ωB97X-D3(BJ) gives the gas-phase silylation Ni(CH2CHCH2)2 + Si2H6 → Ni(CH2CHCH2)(SiH3) + SiH3CH2CHCH2 a ΔS_r(T = 298 K, P = 1 bar) of 55.3 J/(mol K) and a zero-point energy correction to the reaction enthalpy of -0.6 kJ/mol.
ωB97X-D3(BJ) gives the gas-phase ligand exchange RhCp(CO)2 + AlH3 → RhH(CO)2 + AlH2Cp a ΔS_r(T = 298 K, P = 1 bar) of 44.4 J/(mol K) and a zero-point energy correction to the reaction enthalpy of 1.2 kJ/mol.
ωB97X-D3(BJ) gives the gas-phase metathesis of Al(CH₃)₂Cl with SiH₃N(CH₃)₂ to form Al(N(CH₃)₂)(CH₃)Cl and SiH₃CH₃ a ΔS_r(T = 298 K, P = 1 bar) of -25.4 J/(mol K) and a zero-point energy correction to the reaction enthalpy of 3.2 kJ/mol.
ωB97X-D3(BJ) predicts that the gas-phase reaction HfCp2Cl2 + cyclo[CH2SiH2CH2SiH2] → Hf(CH2SiH2CH2SiH2Cl)Cp2Cl (second reactant: a molecular model of a carbosilane ring of two Si; surface modeled: a low-k organosilicate) has a ΔS_r(T = 298 K, P = 1 bar) of -174.5 J/(mol K) and a zero-point energy correction to the reaction enthalpy of 5.9 kJ/mol.